Compound & Case & Functional & Remark & Result \\
\hline
amorphous SiO2 with 4.1×10¹⁴ OH/cm² & tetrakis(dimethylamido)zirconium adsorbed on a full inhibitor layer of (dimethylamino)trimethylsilane (bound by SiMe3(NMe2) + H* → SiC3H9* + C2H7N; 2.8 per nm²), 1.45 nm² supercell, gas pressure 10 Pa & transition-state theory on optB88-vdW//r²SCAN+rVV10 & not checked against measurements; one patch of a glass that a learned potential made; the slab has a lower form; with estimated vibrations & log10 of the equilibrium fractional coverage by the intact molecule at 250 °C, ignoring reactions -6.2 \\
bare Mo(110) slab & H2O adsorbed on a full inhibitor layer of ethanol (bound by EtOH → C2H5O* + ½ H2; 5.9 per nm²), 1.54 nm² supercell, gas pressure 10 Pa & transition-state theory on rev-vdW-DF2//r²SCAN+rVV10 & r2SCAN+rVV10 missed its lab check on layers' densities and losses; includes a rearrangement of the surface; the reference surface relaxed to a lower form & log10 of the equilibrium fractional coverage by the intact molecule at 250 °C, ignoring reactions -7.9 \\
bare Ru(0001) & HfCl4 adsorbed on a full inhibitor layer of C6H6 (bound by C6H6 → C6H6*; 2.5 per nm²), less one molecule per cell,, 1.57 nm² cell, gas at 10 Pa & transition-state theory on optB88-vdW//r²SCAN+rVV10 & not checked against measurements; the inhibitors move aside, over an unknown barrier; with estimated vibrations & log10 of the equilibrium fractional coverage by the intact molecule at 250 °C, ignoring reactions 0.0 \\
H/O/TiN(111) with a full O layer on the next-layer N sites and an H:O ratio of 1:3, H sitting on O & bis(dimethylamino)dimethylsilane adsorbed, 0.93 nm² supercell, gas pressure 10 Pa & transition-state theory on optB88-vdW//r²SCAN+rVV10 & not checked against measurements & log10 of the equilibrium fractional coverage by the intact molecule at 250 °C, ignoring reactions -2.4 \\
bare W(110) slab & MoCl5 adsorbed on a full inhibitor layer of acetylacetone (enol) (bound by Hacac → C5H7O2* + ½ H2; 2.7 per nm²), less one molecule per cell,, 1.48 nm² supercell, gas pressure 10 Pa & transition-state theory on optB88-vdW//r²SCAN+rVV10 & not checked against measurements; with estimated vibrations & log10 of the equilibrium fractional coverage by the intact molecule at 400 °C, ignoring reactions 0.0 \\
amorphous Al2O3 with 7.2×10¹⁴ OH/cm² & trimethylaluminium adsorbed on a full inhibitor layer of bis(dimethylamino)dimethylsilane (bound by SiMe2(NMe2)2 + H* → SiC4H12N* + C2H7N; 1.8 per nm²), 1.11 nm² supercell, gas pressure 10 Pa & transition-state theory on ωB97M-V//r²SCAN+rVV10 & not checked against measurements; one patch of a glass that a learned potential made; the slab has a lower form; with estimated vibrations & log10 of the equilibrium fractional coverage by the intact molecule at 250 °C, ignoring reactions -0.1 \\
chlorinated monoclinic HfO2(-111), with 2.3 terminal Cl and 6.9 bridging Cl per nm² & MoCl5 adsorbed, 1.31 nm² cell, gas at 10 Pa & transition-state theory on rev-vdW-DF2//r²SCAN+rVV10 & not checked against measurements; includes the strain of a crowded layer & log10 of the equilibrium fractional coverage by the intact molecule at 250 °C, ignoring reactions -9.5 \\
a-Si3N4 with 4.3 NH2/nm² and 4.3 NH/nm² & benzenethiol adsorbed, 1.16 nm² supercell, gas pressure 10 Pa & transition-state theory on ωB97M-V//r²SCAN+rVV10 & not checked against measurements; one patch of a glass that a learned potential made; the slab has a lower form & log10 of the equilibrium fractional coverage by the intact molecule at 250 °C, ignoring reactions -5.7 \\
hydroxylated m-ZrO2(-111), bridging OH coverage 4.5 nm⁻² & butanal adsorbed, 1.33 nm² supercell, gas pressure 10 Pa & transition-state theory on HSE06-D3(BJ)//r²SCAN+rVV10 & not checked against measurements; includes a rearrangement of the surface & log10 of the equilibrium fractional coverage by the intact molecule at 250 °C, ignoring reactions -2.8 \\